{"compound": "monoclinic GaIn3P2Sb2", "space_group": "Cm", "method": "DFT (LDA)", "average volume per atom [Å³/atom]": 27.6}
{"compound": "monoclinic AsP2Pb2SbZn2", "space_group": "C2", "method": "PET-MAD-S 1.6 (machine-learned potential)", "average volume per atom [Å³/atom]": 26.6}
{"compound": "cubic Ba2O6SnTi", "space_group": "Fm-3m", "system": "at 3 GPa", "method": "BLYP", "average volume per atom [Å³/atom]": 14.1}
{"compound": "monoclinic Ca3PbSn2Te6", "space_group": "C2/m", "system": "-0.5% biaxial strain in the (001) plane", "method": "hybrid DFT (HSE06)", "average volume per atom [Å³/atom]": 32.6}